Simulation summary

Al4InCuS8 in F-43m by TASK → computed TASK lowest direct band gap minus fundamental band gap 0.00 eV
Ti(CO3)2 (titanium(IV) carbonate) in R-3, (0001) surface plane by r2SCAN+rVV10 → ionization energy 8.00 eV
shandite-type Pb2Pd3Se2 by r²SCAN → modulus of rigidity (G) 19 GPa, Young's modulus (Y) 52 GPa
Fe8Ga in I4/mmm by r²SCAN (remark: 44% if the elements aren't told apart) → fraction of the Wulff shape covered by the predominant {hkl} family 22 %
WGdO4Cl in C2/m by HSE06 → computed smallest valence-to-conduction band separation at the same k-point 4.98 eV, computed E_gap with SO coupling 4.56 eV
Nb2TaB4 in Immm by GGA-PBEsol → bulk modulus 296 GPa
C40 vanadium disilicide by revTPSS → formation energy per atom -0.65 eV atom⁻¹; vs experiment: formation enthalpy = -125.52 kJ/mol (298 K)
(10-2) MgKSbTe3 surface in P21/m by r2SCAN+rVV10 → γ_surf 0.35 J/m2
PtHfSi in Pnma by r²SCAN → magnetization M 0.00 Bohr magnetons per atom
NiAs-type CoSb in P63/mmc, (10-12) surface by r2SCAN+rVV10 → γ_surf 1.48 J/m2
Mo15Zr8TeO64 in Cm by rev-vdW-DF2 → volumetric mass density 4.14 g/cm³, ΔE vs. competing phases 24 meV/atom
GdMg3Ni8 in R3m by r²SCAN → modulus of rigidity (G) 63 GPa, Young's modulus (Y) 162 GPa
TiSc3N4 in Cmmm, F interstitial defect by r²SCAN → binding energy Eb of one inserted F atom 0.43 eV, V(host + one F atom) − V(host) 12.6 Å^3, net spin moment change of the simulation cell after inserting one fluorine atom 0.00 μB
Ti3TcZn2 in P4/mmm, (001) surface by the study of adsorption in HSE06+D4 (starting from r2SCAN's structures) → HSE06-D4 adsorption energy of OH -1.80 eV, adsorption energy ΔE_Cl calculated with HSE06+D4 -2.39 eV, E_ads(Cl) − E_ads(OH) (HSE06+D4) -0.59 eV
AuSbSO2F6 in P21/c by r²SCAN → magnetization M 0.00 Bohr magnetons per atom
NaGaTe2 in I4/mcm by G₀W₀@r2SCAN → quasi-particle gap from single-shot GW 1.26 eV